[DFT (PBEsol)] wurtzite indium arsenide [P63mc, #186], (10-10) slab, 3.7 Å film: E_vac − E_CBM = 3.7 eV; vs observed: InAs (phase not stated): electron affinity = 4.9 eV (vacuum-cleaved surface)
[r2SCAN meta-GGA] H2Cd2O2BrCl [P3m1, #156], (11-20) slab, 9.2 Å film: E_vac − E_CBM = 3.9 eV
[HSE06 hybrid DFT] HfSn2S4Se2, neutral selenium antisite on the sulfur site (Se_{S}) (site 3 of 4) in a sheet, 27-atom cell (remark: doubtful): E_vac − E_CBM = 5.4 eV
[HSE06+D3(BJ)] tin disulfide, freestanding sheet: E_vac − E_CBM = 5.0 eV
[PBEsol+D3(BJ)] rock-salt MgS [Fm-3m], (110) surface, 20.1 Å film: E_vac − E_CBM = 3.3 eV
[HSE06 hybrid DFT] MgTaNbO6 [P-421m, #113], (001) slab, 9.2 Å film: E_vac − E_CBM = 5.5 eV
[DFT-LDA] BeMgO2 [P3m1], (11-20) surface, 4.5 Å film: E_vac − E_CBM = 2.5 eV
[DFT (PBEsol)] InGaAlAs3 [Imm2, #44], (100) slab, 6.2 Å film: E_vac − E_CBM = 4.9 eV
[DFT-LDA] aluminum tantalate [C2/m, #12], (110) slab, 3.6 Å film: E_vac − E_CBM = 3.6 eV
[PBE+D3] β-GaSe [P63/mmc], sheet, 3 layers: E_vac − E_CBM = 3.9 eV; vs observed: GaSe (phase not stated): electron affinity = 3.35 eV
[DFT (PBE)] ordered GaP0.5As0.5, film, in (100) orientation,, about 8 Å thick ({11-20} on the underlying hexagonal axes), with N for the outermost As: E_vac − E_CBM = 4.0 eV
[SCAN] lead selenide, film, in (001) orientation,, about 9 Å thick, with Sn for the outermost Pb: E_vac − E_CBM = 4.0 eV